Relaxed structures from a DFT study of these cases, among others:
- the reaction HF(g) → HF(surface, split or whole) on α-quartz SiO2(0001) with 9.7 F per nm², after adsorbing 0.7 HF per nm²
- the removal of one surface atom as SiF4(g) on α-quartz SiO2(0001) with 9.7 F per nm², after adsorbing 0.7 HF per nm²
- the reaction HF(g) → HF(surface, split or whole) on α-quartz SiO2(0001) with 9.7 F per nm², after adsorbing 1.4 HF per nm²
- the removal of one surface atom as SiF4(g) on α-quartz SiO2(0001) with 9.7 F per nm², after adsorbing 1.4 HF per nm²
- the removal of one surface atom as H2O(g) on α-quartz SiO2(0001) with 9.7 F per nm², after adsorbing 1.4 HF per nm²
- the reaction HF(g) → HF(surface, split or whole) on α-quartz SiO2(0001) with 9.7 F per nm², after adsorbing 2.8 HF per nm²
- the removal of one surface atom as SiF4(g) on α-quartz SiO2(0001) with 9.7 F per nm², after adsorbing 2.8 HF per nm²
- the removal of one surface atom as H2O(g) on α-quartz SiO2(0001) with 9.7 F per nm², after adsorbing 2.8 HF per nm²

They can include metastable forms and reference structures, such as a clean host or a free molecule. Learned potentials proposed many of the starting structures, and made any amorphous part.

The surface at one coverage (F20H20O70Si35), relaxed in r2SCAN+rVV10 with the first 56 atoms held:
145
Lattice="12.8783 0 0 -6.4392 11.153 0 0 0 29" pbc="T T F"
O 4.898 0.035 2
H 0.004 0.703 2.009
O 0.299 1.628 2
H 8.283 2.296 2.009
O 8.578 3.221 2
H 3.683 3.89 2.009
O 3.978 4.815 2
H -0.916 5.483 2.009
O -0.621 6.408 2
H 7.363 7.076 2.009
O 7.658 8.001 2
H 2.764 8.669 2.009
O 3.058 9.595 2
H -1.836 10.263 2.009
H 6.634 0.006 2.192
H 2.035 1.599 2.192
H 10.314 3.192 2.192
H 5.714 4.786 2.192
H 1.115 6.379 2.192
H -3.484 7.972 2.192
H 4.794 9.565 2.192
O 7.541 0.274 2.441
O 2.942 1.867 2.441
O -1.658 3.46 2.441
O 6.621 5.053 2.441
O 2.022 6.647 2.441
O -2.578 8.24 2.441
O 5.701 9.833 2.441
Si 4.106 0.968 3.098
Si -0.493 2.562 3.098
Si 7.786 4.155 3.098
Si 3.187 5.748 3.098
Si -1.413 7.341 3.098
Si 6.866 8.935 3.098
Si 2.267 10.528 3.098
O 9.677 0.513 3.697
O 5.077 2.107 3.697
O 0.478 3.7 3.697
O 8.757 5.293 3.697
O 4.157 6.887 3.697
O -0.442 8.48 3.697
O -5.042 10.073 3.697
O -0.869 1.538 4.291
O 7.41 3.131 4.291
O 2.81 4.724 4.291
O -1.789 6.317 4.291
O 6.49 7.911 4.291
O 1.891 9.504 4.291
O -2.709 11.097 4.291
Si 10.744 0.739 4.89
Si 6.144 2.333 4.89
Si 1.545 3.926 4.89
Si -3.054 5.519 4.89
Si 5.225 7.113 4.89
Si 0.625 8.706 4.89
Si -3.974 10.299 4.89
O 6.635 0.913 5.476
O 2.04 2.517 5.492
O 10.32 4.113 5.505
O 5.727 5.705 5.495
O 1.123 7.29 5.475
O -3.485 8.888 5.491
O 4.804 10.486 5.505
O 10.053 1.578 6.087
O 5.456 3.171 6.089
O 0.831 4.76 6.077
O 9.13 6.361 6.086
O 4.524 7.95 6.083
O -0.084 9.534 6.083
O -4.674 11.139 6.083
Si 1.711 1.478 6.687
Si 10.001 3.068 6.7
Si 5.419 4.666 6.695
Si 0.774 6.257 6.666
Si -3.807 7.855 6.693
Si 4.482 9.441 6.698
Si -0.149 11.034 6.669
O 4.825 0.155 7.276
O 0.248 1.746 7.309
O 8.53 3.309 7.311
O 3.947 4.929 7.306
O -0.685 6.545 7.279
O 7.608 8.113 7.317
O 3.005 9.702 7.298
O 1.861 6.443 7.845
O 7.371 0.069 7.854
O 2.798 1.683 7.865
O -1.791 3.259 7.885
O 6.506 4.853 7.874
O -2.712 8.07 7.865
O 5.553 9.611 7.894
Si 4.115 0.981 8.473
Si -0.468 2.577 8.496
Si 7.811 4.142 8.499
Si 3.183 5.764 8.45
Si -1.401 7.364 8.479
Si 6.88 8.937 8.506
Si 2.25 10.529 8.455
F 4.116 6.929 8.949
F 9.636 0.527 8.962
O 5.099 2.113 9.063
O 0.523 3.728 9.067
O 8.826 5.246 9.086
O -0.404 8.489 9.08
O -5.02 10.102 9.064
O -0.811 1.575 9.703
O 7.409 3.151 9.705
O 2.834 4.818 9.702
O -1.772 6.352 9.67
O 6.552 7.944 9.719
O 1.899 9.578 9.7
O -2.691 11.128 9.679
Si 6.192 2.263 10.242
Si 1.639 3.886 10.22
Si 0.712 8.641 10.232
Si -3.909 10.245 10.223
Si -2.964 5.463 10.257
F 2.223 2.478 10.61
F 1.307 7.236 10.614
F -3.357 8.836 10.646
F 6.736 0.847 10.654
F -2.357 4.091 10.733
F 6.126 5.784 11.022
Si 11.631 0.995 11.117
Si 6.068 7.349 11.118
F 5.393 10.593 11.108
F 10.153 1.306 11.502
F 5.526 2.908 11.498
F 0.982 4.474 11.515
F 9.187 6.136 11.462
F 4.604 7.768 11.476
F 0.083 9.23 11.539
F -4.554 10.904 11.486
F -0.337 1.629 12.232
F 7.003 7.85 12.261
O -1.146 6.595 12.741
H -0.506 7.271 12.982
H -0.601 3.443 13.205
H -1.955 6.808 13.248
H -0.858 4.988 13.327
H 10.429 4.045 13.746
O -1.047 4.11 13.736
F 9.425 4.173 13.757
H 9.336 5.656 14.089
F -3.391 6.592 14.242

The surface at one coverage (F22H22O70Si35), relaxed in r2SCAN+rVV10 with the first 56 atoms held:
149
Lattice="12.8783 0 0 -6.4392 11.153 0 0 0 29" pbc="T T F"
O 4.898 0.035 2
H 0.004 0.703 2.009
O 0.299 1.628 2
H 8.283 2.296 2.009
O 8.578 3.221 2
H 3.683 3.89 2.009
O 3.978 4.815 2
H -0.916 5.483 2.009
O -0.621 6.408 2
H 7.363 7.076 2.009
O 7.658 8.001 2
H 2.764 8.669 2.009
O 3.058 9.595 2
H -1.836 10.263 2.009
H 6.634 0.006 2.192
H 2.035 1.599 2.192
H 10.314 3.192 2.192
H 5.714 4.786 2.192
H 1.115 6.379 2.192
H -3.484 7.972 2.192
H 4.794 9.565 2.192
O 7.541 0.274 2.441
O 2.942 1.867 2.441
O -1.658 3.46 2.441
O 6.621 5.053 2.441
O 2.022 6.647 2.441
O -2.578 8.24 2.441
O 5.701 9.833 2.441
Si 4.106 0.968 3.098
Si -0.493 2.562 3.098
Si 7.786 4.155 3.098
Si 3.187 5.748 3.098
Si -1.413 7.341 3.098
Si 6.866 8.935 3.098
Si 2.267 10.528 3.098
O 9.677 0.513 3.697
O 5.077 2.107 3.697
O 0.478 3.7 3.697
O 8.757 5.293 3.697
O 4.157 6.887 3.697
O -0.442 8.48 3.697
O -5.042 10.073 3.697
O -0.869 1.538 4.291
O 7.41 3.131 4.291
O 2.81 4.724 4.291
O -1.789 6.317 4.291
O 6.49 7.911 4.291
O 1.891 9.504 4.291
O -2.709 11.097 4.291
Si 10.744 0.739 4.89
Si 6.144 2.333 4.89
Si 1.545 3.926 4.89
Si -3.054 5.519 4.89
Si 5.225 7.113 4.89
Si 0.625 8.706 4.89
Si -3.974 10.299 4.89
O 6.629 0.91 5.467
O 2.038 2.514 5.488
O 10.326 4.117 5.51
O 5.728 5.705 5.495
O 1.118 7.291 5.482
O -3.486 8.887 5.488
O 4.797 10.483 5.506
O 10.054 1.583 6.084
O 5.466 3.173 6.095
O 0.835 4.758 6.079
O 9.127 6.362 6.085
O 4.521 7.945 6.083
O -0.087 9.535 6.079
O -4.671 11.137 6.085
Si 1.715 1.478 6.687
Si 10.014 3.071 6.706
Si 5.432 4.67 6.701
Si 0.773 6.254 6.672
Si -3.802 7.855 6.692
Si 4.47 9.436 6.695
Si -0.153 11.034 6.663
O 4.822 0.151 7.276
O 0.254 1.738 7.315
O 8.548 3.321 7.326
O 3.963 4.931 7.323
O -0.689 6.524 7.288
O 7.613 8.116 7.321
O 2.989 9.68 7.291
O 7.372 0.085 7.84
O 1.865 6.438 7.848
O 2.808 1.691 7.858
O -1.776 3.252 7.891
O 6.527 4.87 7.871
O -2.703 8.073 7.858
O 5.543 9.606 7.89
Si 2.247 10.538 8.437
Si 4.119 0.985 8.472
Si -0.459 2.562 8.51
Si 7.83 4.162 8.508
Si 3.186 5.765 8.459
Si -1.386 7.378 8.476
Si 6.879 8.95 8.497
F 9.662 0.537 8.888
F 4.113 6.932 8.968
O -0.367 8.501 9.03
O 5.113 2.112 9.055
O 0.537 3.712 9.08
O 8.844 5.266 9.103
O -5.03 10.121 9.054
O -0.789 1.559 9.717
O 7.412 3.175 9.711
O 2.836 4.824 9.716
O -1.765 6.404 9.699
O 6.551 7.964 9.722
O 1.89 9.628 9.707
O -2.697 11.137 9.68
Si 6.194 2.285 10.241
Si 1.662 3.86 10.224
Si 0.684 8.711 10.242
Si -3.921 10.259 10.217
Si -2.941 5.486 10.272
F 2.272 2.454 10.581
F -3.385 8.841 10.632
F 6.743 0.882 10.681
F -2.321 4.111 10.724
F 1.276 7.319 10.677
F 6.242 5.759 11.001
F 5.135 10.562 11.014
Si 11.488 0.977 11.076
Si 6.139 7.318 11.112
F 10.015 1.428 11.313
F 5.507 2.948 11.478
F 1.022 4.404 11.546
F 9.21 6.12 11.499
F 4.656 7.659 11.517
F -0.077 9.337 11.451
F -4.58 10.908 11.478
F -0.508 1.5 12.266
F 7.05 7.845 12.261
H 3.215 8.573 12.397
F -1.004 6.159 12.664
O 2.54 9.204 12.675
H -1.041 5.24 13.113
H 1.871 8.684 13.166
H -0.368 3.43 13.296
H 0.075 7 13.298
H 3.191 10.308 13.267
F 3.775 11.062 13.599
O -0.999 4.014 13.729
F 0.778 7.493 13.735
H -1.811 3.482 13.846
H 9.883 1.394 13.893
F 9.78 2.329 14.055
